First-principles data

MgNi3Si2 (space group P63/mmc, #194) / GGA-PBEsol / room-temperature resistivity 9.7 uOhm cm
beta-PdZn (space group P4/mmm, #123) / r²SCAN / room-temperature resistivity 3.9 uOhm cm